1. GdNbO4 (gadolinium niobate) (space group C2/c), (001) in-plane biaxial strain of +3%, no out-of-plane cell relaxation: GGA-PBEsol net magnetic moment μ 1.17 μB per atom
2. UMn2Sn2 (space group I4/mmm): DFT-LDA (remark: not the ground state) net magnetic moment μ 1.33 μB per atom
3. MnFe15 (space group Pm-3m): GGA-PBEsol net magnetic moment μ 2.03 μB per atom
4. IrCoZn2 (space group P4/mmm): GGA-PBEsol (remark: doubtful: it relaxed to a cell whose proportions differ from the given one's by over 8%) net magnetic moment μ 0.23 μB per atom
5. WCo3 (space group P4/mmm): DFT-LDA net magnetic moment μ 0.81 μB per atom
6. Co3ZnMn8O16 (space group P-4m2): PBE+U net magnetic moment μ 0.11 μB per atom
7. NbFeAs (space group P-62m): DFT-LDA (remark: not the ground state) net magnetic moment μ 0.14 μB per atom
8. TaTiMn4B2 (space group Amm2), +1.6% [100] uniaxial strain: r²SCAN (remark: doubtful) net magnetic moment μ 1.11 μB per atom
9. Cu2NiO2 (space group C2/c), spins parallel: r²SCAN net magnetic moment μ 0.40 μB per atom
10. Fe3SnTe2 (space group P63/mmc): HSE net magnetic moment μ 1.43 μB per atom
11. MoTaSeTe3 (space group P3m1): SOGGA net magnetic moment μ 0.00 μB per atom
12. Cu2Co3In3 (space group P-62m): GGA-PBEsol net magnetic moment μ 0.37 μB per atom